Ca$_3$Mg$_2$Au$_3$ [P6$_3$/mcm, No. 193], neutral antisite Au on the Mg sublattice (AuMg), 32-atom cell / GGA-PBEsol / N(E) within ~0.4 eV of E$_F$: 0.529 states/eV per atom
Pd$_3$Au$_2$Al [Cmmm, No. 65] / GGA-PBEsol / N(E) within ~0.4 eV of E$_F$: 0.302 states/eV per atom
Y6In2N [Fm-3m], (111) surface, 22.1 Å film / r²SCAN / ⟨d$_{NN}$⟩: 2.603 Å / geometric slab thickness excluding atomic radii: 19.76 Å / shortest interatomic contact: 2.348 Å
MgHgS2 [I-42d], Br substituting for S, 1 in 16 / r²SCAN+rVV10 / substitution energy: 0.60 eV
Ba$_2$CuO$_3$ [Immm, No. 71], Nb-on-Cu substitution (NbCu), 1 in 5 / GGA-PBEsol / substitution energy: -3.19 eV
ZrSnTeS$_3$, isolated sheet / r²SCAN (remark: doubtful) / WF: 5.70 eV
gadolinium oxytelluride(101) slab [I4/mmm, No. 139], 3.7 Å film / r²SCAN / maximum spin magnetic moment on a single atom: 6.756 μ_B
triclinic In2MgSeSTe2 [P1, no. 1] / WC / electron effective mass: 0.15 m_e
CaNi$_3$O$_4$ [Pm-3n, No. 223], S-on-O substitution (SO), 1 in 16 / MS-B86bl (remark: doubtful: it includes the strain energy of another functional's geometry) / substitution energy: 2.75 eV
Zr$_2$Zn$_3$ [Cmcm, No. 63] / MACE-MPA-0 (machine-learned potential) / volume per atom: 17.9 Å^3/atom
Ga$_2$Al$_4$N$_3$P$_3$ [Cm, No. 8], neutral N vacancy (VN) (site 2 of 3), 24-atom cell / r²SCAN / average nearest-neighbor outward relaxation at the defect site: -0.005 Å / largest host-atom relaxation distance: 0.109 Å
Ga$_3$NAsSb [Imm2, No. 44] / LDA / N(E) within ~0.2 eV of E$_F$: 0.192 states/eV per atom
Ti$_6$Ga$_2$P [P-62m, No. 189], Al-on-Ga substitution (AlGa), 1 in 6 / vdW-DF3-opt2 / substitution energy: 0.52 eV
Fe$_2$CoPt$_3$(110) slab [P2/m, No. 10], 9.2 Å film / HISS (remark: doubtful: it includes the strain energy of another functional's geometry) / specific surface energy: 1.80 J/m^2
CZTS [I-4, No. 82], Sc-on-Cu substitution (ScCu) (site 1 of 2), 1 in 8 / HSE06 (remark: doubtful: it includes the strain energy of another functional's geometry) / substitution energy: -0.60 eV
L12 PdCu$_3$, Ge-on-Cu substitution (GeCu), 1 in 24 / HSE06 / N(E) within ~0.4 eV of E$_F$: 0.195 states/eV per atom
In$_4$Ga$_4$P$_7$As [Cm, No. 8] / HSE06 / formation enthalpy: -0.39 eV per atom
WMoVSe6 [Cm], sheet, 2 layers / LDA / net magnetic moment μ: 0.05 μ_B/atom
MgYPd$_2$(110) slab [P4/mmm, No. 123], 9.5 Å film / TASK / N(E) within ~0.2 eV of E$_F$: 0.347 states/eV per atom
alpha-magnesium sesquicarbide(001) slab, 5.6 Å film / SCAN / calculated electronic band gap: 1.01 eV
CoPdNi2 [R3m] / r²SCAN / N(E) within ~0.2 eV of E$_F$: 1.016 states/eV per atom / average Fermi velocity: 3.375 10⁵ m/s / near-E$_F$ spin polarization: -68.50 % / maximum spin magnetic moment on a single atom: 2.070 μ_B
Ga$_5$AlP$_3$Sb$_3$ [Pmm2, No. 25], neutral Ga vacancy (VGa) (site 4 of 5), 24-atom cell / GGA-PBEsol (remark: doubtful) / net magnetic moment of the simulation cell (spin only): 0.420 μ_B / maximum spin magnetic moment on a single atom: 0.073 μ_B
Cu2ZnSiSe4 [Pmn21], B substituting for Si, 1 in 4 / GGA-PBEsol / calculated largest gap near E$_F$: 0.639 eV / calculated occupied-unoccupied gap: 0.000 eV [experiment: undoped Cu2ZnSiSe4 (orthorhombic, wurtzite-derived, Pmn21): band gap = 2.2 eV]
K2MnI5 [I4mm], (100) surface, 12.5 Å film / GGA-PBEsol / net magnetic moment μ: 0.50 μ_B/atom
Au3Sb2 [R-3m], Pb substituting for Sb, 1 in 14 / GGA-PBEsol / substitution energy: 0.09 eV
V$_2$MnPd$_6$(100) slab [C2/m, No. 12], 8.1 Å film / r²SCAN / N(E) within ~0.2 eV of E$_F$: 0.707 states/eV per atom / near-E$_F$ spin polarization: 43.37 % / maximum spin magnetic moment on a single atom: 4.066 μ_B
scandium arsenate [P2$_1$/c, No. 14] / SevenNet-l3i5 (machine-learned potential) / volume per atom: 10.7 Å^3/atom
B$_8$C$_4$Se$_3$S [C2, No. 5] / HSE06 / volume per atom: 9.5 Å^3/atom
YRu$_2$CP(100) slab [Cmcm, No. 63], 7.5 Å film / r²SCAN+SOC / N(E) within ~0.2 eV of E$_F$: 0.661 states/eV per atom
ordered In$_{0.5}$Ga$_{0.5}$N [Cc, No. 9], neutral Ga vacancy (VGa) (site 2 of 2), 32-atom cell, from the pure elements / AM05 (remark: doubtful: it includes the strain energy of another functional's geometry) / formation energy E$_f$: 7.49 eV
MnFe$_2$Ni(100) slab [I4/mmm, No. 139], 3.5 Å film / PET-OMat-S (machine-learned potential) / specific surface energy: 2.29 J/m^2
SrPdIn [P-62m, No. 189] / GGA-PBEsol / softest optical mode frequency at q = 0 (negative if unstable): 62.90 cm⁻¹